{"formula": "Al1 Hf1 Ni1 Pd1", "sg": "P-6m2, no. 187", "case": "(11-20)-oriented surface, 8.3 Å film", "xc": "DFT-r2SCAN", "electronic DOS in a window of about ±0.2 eV centered on the Fermi energy [states/eV per atom]": 0.575}
{"formula": "Mn2Pd5Sb", "sg": "Pbam", "case": "neutral Sb-on-Mn antisite, 32-atom cell", "xc": "DFT-HSE06", "electronic DOS in a window of about ±0.4 eV centered on the Fermi energy [states/eV per atom]": 0.308, "near-EF spin polarization [%]": 1.00, "net spin magnetization integrated over the cell [μ_B]": 4.977, "largest local magnetic moment (spin contribution) [μ_B]": 4.476}
{"formula": "Sc6WSb2", "sg": "P31m", "case": "neutral Sb vacancy, 27-atom cell, from the pure elements", "xc": "DFT-HSE06", "remark": "doubtful: it includes the strain energy of another functional's geometry", "defect formation energy [eV]": 4.04}
{"formula": "Si6CGe5", "sg": "C2", "case": "Sn substituting for Si (site 2 of 3), 1 in 24", "xc": "DFT-r2SCAN", "calculated largest energy gap near the Fermi level [eV]": 0.421, "calculated occupied-unoccupied gap [eV]": 0.421}
{"formula": "barium diselenite (BaSe2O5)", "sg": "C2/c, no. 15", "case": "two-dimensional (2D) nanosheet, 2 layers", "xc": "HSE06+D3", "valence band maximum below the vacuum level [eV]": 7.09}
{"formula": "Ag2 Al1 Ca1 S4", "sg": "I-42m, no. 121", "case": "neutral V_Al center, 32-atom cell, from the pure elements", "xc": "DFT (LDA)", "remark": "doubtful: it includes the strain energy of another functional's geometry", "defect formation energy [eV]": 5.55}
{"formula": "Cu10 Sc1 Zr1", "sg": "Pmmm, no. 47", "xc": "DFT-r2SCAN", "electronic DOS in a window of about ±0.4 eV centered on the Fermi energy [states/eV per atom]": 0.619}
{"formula": "Au1 In1 Pd2 Sn2", "sg": "P-3m1, no. 164", "case": "(10-10)-oriented surface, 11.9 Å film", "xc": "DFT-HSE06", "electron work function [eV]": 4.41}